Computed values

r²SCAN predicts that phosphorus replacing selenium (6-fold site) in SrCaMnSe3 (Cmcm, No. 63) (1/18 substitution) (remark: not the ground state) has a calculated widest gap near the Fermi level of 1.078 eV and a calculated gap between filled and empty levels of 0.000 eV.